Sr$_{12}$GeAs$_3$N$_4$ (Im$\bar{3}$) / r²SCAN / shear modulus G: 31 GPa / Young's modulus: 78 GPa
Rb$_7$Bi$_6$ScHf$_2$O$_{18}$ (P$\bar{3}$1m) / r²SCAN / shear modulus G: 19 GPa / Young's modulus: 48 GPa
SrV$_2$F$_{12}$ (P2$_1$) / r2SCAN+U+rVV10 / shear modulus G: 5 GPa / Young's modulus: 13 GPa
Rb2Ba3Au18 (R-3m) / r2SCAN+rVV10 / shear modulus G: 20 GPa / Young's modulus: 53 GPa